Computed values

rev-vdW-DF2 predicts that the band of the bend of OH bonded to two Hf (mixed with the antisymmetric Hf-O stretch of O bonded to two Hf; the 4th highest in wavenumber of 6 such; 5 modes per cell) at the reacting site before the step O-H* + O-HfCl3* → (O)2HfCl2* + HCl (earlier: HfCl4 binds at O-H and loses Cl as HCl) on amorphous HfO$_2$ surface carrying 6.7 × 10¹⁴ OH/cm² (cell area 1.2 nm²) (remark: not checked against measurements; one small patch, and a learned potential made the glass) has an IR band intensity per simulation cell (electric field along the surface normal) of 120 km/mol.

PBEsol predicts that the band of the torsion of OH bonded to Si (one mode per cell) at the reacting site before the step Hf-O-H* + TiCl4 → Hf-O-TiCl3* + HCl (earlier: HfCl4 binds at O-H and loses Cl as HCl, then H2O replaces the grafted group's Cl with OH, releasing HCl (three times)) on α-cristobalite SiO2(101) with 4.9 single silanols per nm² (1.6 nm² cell) (remark: not checked against measurements) has an IR band intensity per simulation cell (electric field along the surface normal) of 9.7 km/mol.

PBEsol gives the band of the scissor of CH2 bonded to C and N (mixed with the antisymmetric deformation of CH3 bonded to C; antisymmetric deformation of CH3 bonded to N; 2 modes per cell) at the reacting site after the step O-H* + Hf(NEtMe)4 → O-Hf(NEtMe)3* + HNEtMe on Si(100)-(2×1) with coadsorbed OH and H (one pair per dimer, all OH along one edge of the dimer row) (cell area 1.2 nm²) (remark: not checked against measurements; the product may have lower forms) an IR band intensity per simulation cell (electric field along the surface normal) of 0.2 km/mol.

PBEsol predicts that the band of the twist of NH2 bonded to Hf and Si (mixed with the wag of NH2 bonded to Hf and Si; 2 modes per cell) at the reacting site before the step N-H* + N-HfCl3* → (N)2HfCl2* + HCl (earlier: HfCl4 binds at N-H and loses Cl as HCl) on β-Si3N4(0001) with 6.0 NH2 and 6.0 NH per nm² (1.5 nm² cell) (remark: not checked against measurements) has an IR band intensity per simulation cell (electric field along the surface normal) of 29 km/mol.

r²SCAN+rVV10 predicts that the band of the Si-Cl stretch of Cl bonded to Si (mixed with the symmetric Mo-Si stretch of Si bonded to Cl and three Mo; one mode per cell) at the reacting site after the step SiH2Cl2 → SiH2Cl* + Cl* on clean Mo(110) (cell area 1.1 nm²) (remark: not checked against measurements; the product may have lower forms) has an IR band intensity per simulation cell (electric field along the surface normal) of 79 km/mol.

PBEsol gives the band of the Hf-Cl stretch of Cl bonded to Hf (one mode per cell) at the reacting site after the step HfCl4 → HfCl3* + Cl* on clean GaN(10-10) (cell area 1.0 nm²) (remark: not checked against measurements; the product may have lower forms; less sure, as it couples to atoms that were held; rough, from few k-points) an IR intensity per cell summed over both in-plane directions of 16 km/mol.

rev-vdW-DF2 predicts that the band of the symmetric La-O stretch of OH bonded to Hf and two La (mixed with the skeletal bend at Hf bonded to three Cl and three O; one mode per cell) at the reacting site after the step O-H* + HfCl4 → O-HfCl3* + HCl on hydroxylated h-La$_2$O$_3$(0001) (10.0 OH nm⁻²) (cell area 1.2 nm²) (remark: not checked against measurements; one of several forms of this termination; the product may have lower forms; less sure, as it couples to atoms that were held) has an IR band intensity per simulation cell (electric field along the surface normal) of 7.7 km/mol.

rev-vdW-DF2 predicts that the band of the antisymmetric C-H stretch of CH2 bonded to C and three Ru (one mode per cell) at the reacting site before the step ZnEt* → Zn* + Et* (earlier: ZnEt2 dissociates at its bond to Et) on bare Ru(0001) (1.0 nm² cell) (remark: not checked against measurements) has an IR band intensity per simulation cell (electric field along the surface normal) of 0.2 km/mol.

rev-vdW-DF2 predicts that the band of the Mo-O stretch of O bonded to Mo and three Ti (mixed with the symmetric Ti-O stretch of O bonded to Mo and three Ti; one mode per cell) at the reacting site after the step O-H* + MoO2Cl2 → O-MoO2Cl* + HCl on TiN(111) with the next N layer sites fully taken by O and one third of the O capped with H (cell area 0.9 nm²) (remark: not checked against measurements; an idealized termination; the product may have lower forms) has an IR band intensity per simulation cell (electric field along the surface normal) of 0.7 km/mol.

rev-vdW-DF2 predicts that the band of the bend of GeH bonded to three Ge (2 modes per cell) beside the reacting site before the step AsH3(g) → AsH2* + H* (at two bonded surface atoms (bare Ge and bare Ge)) on otherwise H-saturated Ge(110) surface (cell area 1.4 nm²) (remark: not checked against measurements) has an IR band intensity per simulation cell (electric field along the surface normal) of 1.6 km/mol.

rev-vdW-DF2 gives the band of the O-H stretch of hydrogen-bonded OH bonded to two Al and Ru (one mode per cell) at the reacting site after the step Ru(dmbd)(CO)3 → Ru(dmbd)(CO)2* + CO (dmbd = 2,3-dimethylbutadiene) on hydroxyl-covered (0001) face of alpha-Al$_2$O$_3$ with 15.3 bridged OH groups/nm² (cell area 1.4 nm²) (remark: not checked against measurements; the product may have lower forms) an IR band intensity per simulation cell (electric field along the surface normal) of 22 km/mol.

r²SCAN+rVV10 predicts that the band of the Si-Cl stretch of Cl bonded to Si (mixed with the Si-Si stretch of Si bonded to three Cl and Si; the higher in wavenumber of 2 such; one mode per cell) at the reacting site after the step O-H* + O-Si(SiCl3)Cl2* → (O)2Si(SiCl3)Cl* + HCl (earlier: Si2Cl6 binds at O-H and loses Cl as HCl; SiCl3 = trichlorosilyl) on amorphous InGaZnO4 with 6.9 OH per nm² (1.2 nm² cell) (remark: not checked against measurements; one small patch, and a learned potential made the glass; the product may have lower forms) has an IR band intensity per simulation cell (electric field along the surface normal) of 20 km/mol.

PBEsol predicts that the band of the skeletal bend at C bonded to Co, O and three Rh (mixed with the antisymmetric Co-C stretch of CH bonded to two C and Co; antisymmetric Rh-C stretch of C bonded to Co, O and three Rh; one mode per cell) at the reacting site after the step CoCp(CO)2 → Co(C5H5)(CO)* + CO* on clean Rh(111) (cell area 1.0 nm²) (remark: not checked against measurements; the product may have lower forms) has an IR band intensity per simulation cell (electric field along the surface normal) of 0.0 km/mol.